Compound, Space group, Theory, Remark, Result
Mo3TaC2N2, "R-3m, no. 166", BEEF-vdW, doubtful: it includes the strain energy of another functional's geometry, formation energy -0.14 eV atom⁻¹
VMoPt14, "Imm2, no. 44", PET-OMat-S (machine-learned potential), -, lowest zone-center optical phonon frequency (negative if imaginary) 36.47 1/cm